Computed values

compound & theory & remark & single-path hopping rate in the most favourable direction at 25 °C [s⁻¹] & single-path hopping rate in the most favourable direction at 100 °C [s⁻¹] & single-path hopping rate in the most favourable direction at 250 °C [s⁻¹] & single-path hopping rate in the most favourable direction at 400 °C [s⁻¹] \\
\hline
lone In ad-atom on Al(110) & transition-state theory on PBEsol with r2SCAN+rVV10's prefactor & the same calculation in r2SCAN+rVV10 missed its lab check on barriers & 250000 & 6e+06 & 2.2e+08 & 1.7e+09 \\